Calculated properties

Q: What does DFT-HSE06 give for an arsenic substitutional on silicon (6-fold site) in Pt$_{2}$Si$_{3}$ in P6$_{3}$/mmc (1 in every 24 substituted)?
A: The substitutional energy is 0.57 eV.

Q: What does DFT-r2SCAN give for a tantalum substitutional on strontium in Sr$_{2}$MnCu$_{3}$Ge$_{4}$ in C222 (1 in every 6 substituted) (remark: doubtful: the result may have an error that comes from the set-up or the analysis)?
A: The ⟨d⟩ from the doped site to its 16 NNs is 3.222 Å.